Computed values

SiO2(101) (α-cristobalite) with a trimethylsilyl (TMS) coverage of 2.4 nm⁻², bound through O, and an OH coverage of 2.4 nm⁻², etch step (*O)Si(CH3)3 + HF(g) + H2O(g) → *OH + H2O(g) + SiF(CH3)3(g) (HF breaking the last Si-O back bond, with H2O as the proton's relay), 1.63 nm² surface cell | transition-state theory on ωB97M-V//r2SCAN+rVV10 with a CCSD(T) cluster correction (remark: r2SCAN+rVV10 missed its lab check on barriers) | log10 of the first-order rate constant in s⁻¹ for reaction of the adsorbed reactant at 25 °C -18.2 | log10 of the first-order rate constant in s⁻¹ for reaction of the adsorbed reactant at 250 °C -5.4 | log10 of the first-order rate constant in s⁻¹ for reaction of the adsorbed reactant at 600 °C 1.4
a P vacancy near the interface of Al2O3 on In-terminated InP(001), 7.9 Å into the InP from interface 2, the lower cation-terminated (001) face of InP against Al2O3, at a site bonded to 4 In | DFT (r2SCAN) (remark: one site in one model; the same calculation in HSE06 missed its lab check) | (+3/+1) charge transition level above the VBM of InP 0.04 eV | (+1/-1) charge transition level above the VBM of InP 0.73 eV
vacant O site near the boundary between HfO2/SiO2 and a Si0.75Ge0.25(001) layer constrained to the in-plane Si lattice constant, 0.7 Å into the amorphous SiO2 from interface 1, the upper (001) face of Si0.75Ge0.25 against SiO2, total charge 0, reaction: Si-Si + HF → Si-F + H-Si | hybrid DFT (HSE06) (remark: one path at one site in one model; not checked against measurements) | E_IS relative to neutral site + HF(g) -0.16 eV | apparent reaction barrier measured from the isolated neutral site and gaseous HF 1.09 eV
GaAs in F-43m, interstitial F at the As core of the perfect 60° dislocation, Burgers vector 1/2⟨110⟩, line along ⟨110⟩, glide plane (111), core structure: glide set, with a 5/7 ring and a single period, one defect per 16.0 Å of line | dielectric-dependent r2SCAN hybrid on r2SCAN geometries (remark: the same calculation in r2SCAN missed its lab check in Si; includes the potential of a charged line, which depends on the cell) | dislocation binding energy with the Fermi level at the middle of the band gap, positive if attractive, defect charge -1 in the bulk and +1 at the dislocation core 0.76 eV
thermal ALD of NiAl on Al-terminated NiAl(100) from Ni(iPr-amd)2, then Al(N(CH3)2)3, then H2, doses: 10 Pa for 2 s then 100 Pa for 10 s then 100 Pa for 10 s, with 5 s purges, iPr-amd: N,N'-diisopropylacetamidinate | a mean-field microkinetic model on optB88-vdW//rev-vdW-DF2 (worse than guessing on published processes) (remark: this model missed its lab check; the model has no sink for the precursor's carbon, so any that stays limits growth; no growth of NiAl, with solid C favoured; that may be false, as this functional puts deposition too far uphill) | net number of Al atoms deposited per unit area per cycle at 100 °C 0.00 atoms/nm² | net number of Ni atoms deposited per unit area per cycle at 100 °C 0.00 atoms/nm² | net number of Al atoms deposited per unit area per cycle at 300 °C 0.089 atoms/nm² | net number of Ni atoms deposited per unit area per cycle at 300 °C 0.017 atoms/nm²
Al/1T-ZrS2 monolayer (single adatom) | HSE06+D3(BJ)//r2SCAN+rVV10 (remark: the same calculation in r2SCAN+rVV10 missed its lab check on metal adatoms; the program warned about an electronic state; may depend on the cell and k-mesh) | adsorption energy relative to the free atom (negative = bound) -2.653 eV
Ca-Si co-doped h-BN-like Al0.75Sc0.25N (4.17% Ca, 4.17% Si of cation sites), constrained to be planar, stress-free, Al32Sc12Si2Ca2N48 SQS supercell, one configuration | r2SCAN+rVV10 | effective CN of Ca 4.9 | mean bond length around Ca 2.239 Å | effective CN of N 4.4 | mean bond length around N 1.995 Å
Nb_3 cluster on β-Si3N4(10-10) with 4.5 NH2 and 4.5 NH groups per nm², no chemical reaction with the support | DFT (PBEsol) (remark: the same calculation in r2SCAN+rVV10 missed its lab check; may include a change of the surface itself; rests on an intact structure that is metastable against reacting with the surface; the flat form isn't level) | energy of the heaped or upright form relative to the flat-lying form 0.59 eV
wurtzite AlN with Ca on 16.7% of the cation sites and Si on 16.7% of the cation sites, (0001) film at -3% biaxial strain, one quasi-random Al32Ca8Si8N48 cell, uniform polarization reversal through the layered hexagonal structure | r2SCAN+rVV10 | average anion displacement relative to the cations 1.294 Å | path-averaged effective charge of an anion -2.91 e
bare (0001) face of Ru, one impact of a neutral 25 eV Cl atom, perpendicular impact on a slab at 0 K, lateral offsets of 0.77 Å from an uppermost Ru and 1.30 Å from Ru lying 2.0 Å below the top, depth positive below the highest host atom | r2SCAN molecular dynamics (remark: one trajectory, not a mean) | depth of the impinging particle after 0.7 fs of simulation time -3.31 Å | depth of the impinging particle after 5.9 fs of simulation time -2.68 Å | depth of the impinging particle after 11 fs of simulation time -2.05 Å | depth of the impinging particle after 16.3 fs of simulation time -1.42 Å | depth of the impinging particle after 20.2 fs of simulation time -1.10 Å | depth of the impinging particle after 24.1 fs of simulation time -0.98 Å
Ni(111) with adsorbed RuO4 and no other surface species or termination layer, molecular adsorption, coverage 1.20 nm⁻² | r2SCAN+rVV10 | surface distortion energy 0.30 eV | adsorbate deformation energy 5.91 eV | adsorbate-slab interaction energy, excluding deformation energies -10.97 eV | adsorption energy contribution from nonlocal vdW correlation -0.49 eV | change in zero-point vibrational energy on adsorption -0.01 eV | highest-frequency harmonic mode of the adsorbate 990 cm⁻¹
a Si dangling bond (backed by three Si) near the interface of SiO2 on Si(001) (model 3), 0.8 Å into the Si from interface 2, total charge 0, reaction: Si• + H2O → Si-OH + H | RPBE (remark: one path at one site in one model; the bonds that change differ from those named; the released atom ends up bonded, not free; an end point may not be fully relaxed; not checked against measurements) | TS energy referenced to the separated reactants, neutral dangling bond and gas-phase H2O 1.32 eV
wurtzite gallium(III) nitride in P63mc, #186, complex formed by Fe at the Ga position and Ca at the Ga position, charge 0, spin 2, about Cs symmetry, nucleus: Ga with 4 N at 1.94 to 1.97 Å, 3.16 Å from the atom with the most spin, mean of 2 alike | hybrid DFT (HSE06) (remark: the isotropic part lacks core polarization) | smallest-magnitude principal value of the ⁶⁹Ga hyperfine tensor 8.46 MHz | middle principal value of A(⁶⁹Ga) by magnitude 9.30 MHz | largest-magnitude principal value of the ⁶⁹Ga hyperfine tensor 12.4 MHz
amorphous In-Zn oxide (In:Zn = 5:1), Zn atom (neighbours O at 1.93, 2.02 and 2.08 Å; H at 1.73 Å; nearest metal In at 3.09 Å; 1.73 Å from the defect) at an O vacancy holding one H (charge +1; as H on metal; the missing O was bonded to 2 In and 2 Zn; nearest metals Zn at 1.9 Å, In at 2.2 Å, In at 2.3 Å, Zn at 2.7 Å and In at 3.8 Å) | HSE06 on r2SCAN geometries (remark: such values missed their lab check; a learned potential made the glass) | ⁶⁷Zn quadrupole coupling constant (C_Q) -13.3 MHz | η_Q 0.17
niobium diboride in P6/mmm, #191, Mn at the B position | PBEsol on r2SCAN geometries (remark: not checked against measurements) | Mn impurity formation energy, referenced to bulk Mn and bulk B 1.86 eV
hafnia in Pca21, #29, In at the Hf position, charge -2, spin 1/2, about C1 symmetry, nucleus: In with 5 O at 2.15 to 2.41 Å, part of the defect and with the most spin | r2SCAN on HSE06 geometries (remark: this charge is never the stable one; the electron may be partly the host's own) | C_Q(¹¹⁵In) -108 MHz | spin density integrated over the atom's Voronoi cell 0.401 electrons
amorphous HfO2 with one added Au atom, q = +3, midgap Fermi level, mean over the most stable site in each supercell | DFT (r2SCAN) (remark: not checked against measurements; a learned potential made the glass; the glass settled further in some cells) | solution energy referenced to bulk Au 5.31 eV | solution energy with a gas-phase Au atom as reference 1.89 eV
V_Si near the HfO2/Si(001) interface, 4.6 Å into the Si from interface 2, the lower (001) face of Si against HfO2, at a site bonded to 4 Si | hybrid DFT (HSE06) (remark: one site in one model; a nearby site is lower; a lower state of another sort isn't counted; the defect moves or rebonds away from this site; not converged with the cell's size; this method missed its lab check) | U_eff (q = 0) 1.05 eV | U_eff (q = -1) 0.06 eV
4H-silicon carbide, complex formed by the F interstitial and Ti at the Si position, 4H, Si(k) site, q = 0, S = 1/2, approx. Cs symmetry | PBEsol on HSE06 geometries (remark: this charge is never the stable one) | net spin magnetization summed over all C sites 0.24 electrons | net spin magnetization summed over all F sites 0.01 electrons | net spin magnetization summed over all Si sites 0.29 electrons | net spin magnetization summed over all Ti sites 0.46 electrons
rutile GeO2 (P42/mnm) with Cl at 3.12% of the O positions and a dopant density of 2.2 × 10²¹ /cm³, periodic dopants in the neutral charge state, lattice vectors of the r2SCAN-relaxed undoped host, spin-orbit effects omitted | DFT (r2SCAN) (remark: the same calculation in HSE06 missed its lab check) | band-filling shift of the absorption edge for as many electrons in the rigid bands of the dopant-free host 1.869 eV | m*_opt (undoped host, rigid bands, same electron concentration) 0.557 m_e | unscreened plasma energy E_p for an equal density of conduction electrons in the frozen band structure of the undoped crystal 2.35 eV
a-InGaZnO (In:Ga:Zn = 1:3:2), Zn atom (bonded to 4 O; 3.84 Å from the defect) at an O vacancy holding two H (charge +2; as one H on metal and a hydroxyl; the missing O was bonded to 2 Ga and 2 Zn; nearest metals Zn at 1.5 Å, Ga at 1.9 Å, Zn at 2.2 Å, Ga at 2.3 Å and Ga at 3.3 Å) | HSE06 on r2SCAN geometries (remark: such values missed their lab check; a learned potential made the glass; the sign means little, as η is near 1) | ⁶⁷Zn quadrupole coupling constant (C_Q) -31.1 MHz
luzonite Ga3AlAs4 in P-43m, interstitial Pt, an ordered alloy | DD-RSH-CAM | nearest-neighbour Pt–As distance, charge state +1 2.47 Å | nearest-neighbour Pt–Ga distance, charge state 0 2.47 Å
Pt thermal ALD process Pt(CH2CHCH2)2/NH3/H2 on Pt(111), doses: 10 Pa for 2 s then 100 Pa for 10 s then 100 Pa for 10 s, with 5 s purges | a mean-field microkinetic model on optB88-vdW//rev-vdW-DF2 (worse than guessing on published processes) (remark: this model missed its lab check; the precursor already loosens a ligand as it lands; the model has no sink for the precursor's carbon, so any that stays limits growth; unlimited, CVD-like growth from an endless supply of gas, with solid C favoured) | net number of Pt atoms deposited per unit area per cycle at 100 °C 93 atoms/nm² | net number of Pt atoms deposited per unit area per cycle at 200 °C 14000 atoms/nm² | net number of Pt atoms deposited per unit area per cycle at 300 °C 13 atoms/nm² | net number of Pt atoms deposited per unit area per cycle at 400 °C 78 atoms/nm²
Ta2C in P-3m1, dissolved Sc, rich limits set by the pure elements or spontaneous vacancies, ignoring other compounds | DFT (r2SCAN) (remark: this method missed its lab check) | equilibrium activation energy for diffusion by the Ta vacancy mechanism, relative to its most stable site (Ta-rich limit) 8.68 eV | activation energy for Ta-vacancy-mediated diffusion at equilibrium under C-rich conditions, referenced to the most stable site 7.58 eV
the reaction Si3H8* → SiH3SiH2* + SiH3* on Si-terminated TaSi2(10-12) precovered with 7.9 Br per nm², 1.53 nm² cell | harmonic transition-state theory on r2SCAN+rVV10//rev-vdW-DF2 (remark: the same calculation in rev-vdW-DF2 missed its lab check on clean surfaces' barriers; the layer has a lower arrangement that the search missed; the surface itself rearranges; the layer rearranges into a higher form than its reference, and a lower one may exist; may include a further rebuilding of the surface; only an estimate, as no saddle converged) | log10 of the probability of reaction per impinging gas molecule at 300 °C, provided the layer does not block it -27.8
polar orthorhombic (Pca21) ZrO2 with N on 3.12% of the anion sites and compensating vacancies on 1.56% of the O sites, (001) film, -2% biaxial strain, Zr32O61N2 supercell, uniform switching with polar and spacer layers exchanging roles | DFT (LDA) (remark: not checked against measurements) | polarisation switching barrier 52.4 meV per formula unit | energy of the polarization-reversed state with respect to the starting state, for a fixed dopant arrangement 41.6 meV per formula unit | spontaneous polarisation along c, taken as half the switched charge 57.9 μC/cm²
amorphous Ru46W28N26 with one added Pt atom, seeded in the largest open-volume sites and relaxed, site-averaged | DFT (r2SCAN) (remark: not checked against measurements; a learned potential made the glass; an estimate, as the glass settled further at some sites) | solution energy referenced to bulk Pt 0.49 eV
bixbyite indium(III) oxide, complex formed by N at the O position and N at the O position, charge +2, spin 1, about C2 symmetry, nucleus: In with 5 O at 2.13 to 2.17 Å and 1 N at 2.43 Å, 2.43 Å from the atom with the most spin, mean of 2 alike | hybrid DFT (HSE06) (remark: the isotropic part lacks core polarization) | smallest-magnitude principal component of the indium-115 hyperfine interaction 102 MHz | ¹¹⁵In A-tensor principal component (middle in magnitude) 104 MHz | principal ¹¹⁵In hyperfine coupling constant of largest magnitude 132 MHz
titanium monosilicide in Pnma, #62, V_Ti–Br complex, Br with 4 Si and 4 Ti neighbours, host Si off its lattice sites, vacancy formation included, Br from HBr releasing H2, μ_Ti from elemental Ti | RPBE on rescaled r2SCAN geometries (remark: not checked against measurements) | solution energy without ZPE correction 5.68 eV | solution energy including r2SCAN zero-point energy 5.69 eV
amorphous ternary oxide containing indium and gallium in a mole ratio of 1 to 1, O atom (bonded to 3 In; to 3 In and 1 Ga without the defect; 3.65 Å from the defect) at an O vacancy holding one H (charge -1; as H on metal; the missing O was bonded to 3 In and 1 Ga; nearest metals Ga at 1.7 Å, In at 2.0 Å, In at 2.4 Å, In at 2.7 Å and In at 2.9 Å) | DFT (r2SCAN) (remark: such values missed their lab check; a learned potential made the glass; the structure isn't a minimum in HSE06; it may ionize in a larger cell; metals trap two of the electrons, and in HSE06 such forms are almost never as stable as charge +1) | ¹⁷O C_Q 3.05 MHz | η_Q 0.26
Mo3Al in Pm-3n, Nb on Al's site | optB86b-vdW on r2SCAN geometries (remark: not checked against measurements) | Nb impurity formation energy, referenced to bulk Nb and bulk Al 1.60 eV
gas-phase reaction Hf(CH3)2Cp2 + Si(OH)3(Si(OH)3) → Hf(Si(OH)3)(CH3)2Cp + Si(OH)3(cyclo[CHCHCHCHCH]), second reactant: a molecular model of an oxygen vacancy, which is an Si-Si bond; surface modeled: silica | transition-state theory with Eckart tunneling on ωB97M-V//ωB97X-D3(BJ) (remark: not checked against measurements; another of the model's groups binds in the highest saddle, which may lie too low; part of the path wasn't followed, so the barrier may be higher; a far lower saddle may exist) | log₁₀ reaction probability per collision (100 °C, high-pressure limit) -25.9 | log₁₀ reaction probability per collision (200 °C, high-pressure limit) -22.2 | log₁₀ reaction probability per collision (300 °C, high-pressure limit) -19.7 | log₁₀ reaction probability per collision (400 °C, high-pressure limit) -18.0